Simulation summary

Ce3AlN (space group Pm-3m) / DFT (PBEsol) / density of electronic states g(E) within roughly 0.4 eV on either side of the Fermi level 2.685 states/eV per atom / spin polarization P close to the Fermi level 34.28 % / largest local spin magnetic moment μ_spin 0.468 μB
hexagonal W-Al compound WAl₅ (space group P6₃22, #182), Nb_{W}, sublattice concentration 1/6 / DFT (PBEsol) / density of electronic states g(E) within roughly 0.4 eV on either side of the Fermi level 0.192 states/eV per atom
trigonal IrCoPbO₆ (iridium cobalt lead oxide) (space group P312, #149), V_{O}⁰, 27-atom supercell / DFT (r2SCAN) / density of electronic states g(E) within roughly 0.4 eV on either side of the Fermi level 0.396 states/eV per atom / spin polarization P close to the Fermi level -16.75 % / largest local spin magnetic moment μ_spin 0.840 μB
Rh (space group Fm-3m), Mo substituting for Rh, 1 in 27 / r²SCAN+rVV10 / density of electronic states g(E) within roughly 0.4 eV on either side of the Fermi level 1.179 states/eV per atom